First-principles data

Task: estimate the PBEsol result for orthorhombic MoB ((010) plane strained biaxially by +1%, remaining dimensions unchanged).
Answer: density of states within about 0.2 eV of the Fermi energy 0.455 states/eV per atom, average Fermi velocity 5.752 10⁵ m/s, strain-induced change in total energy 4.770 meV atom⁻¹ and half-trace of the in-plane stress tensor (compression negative) 7.253 GPa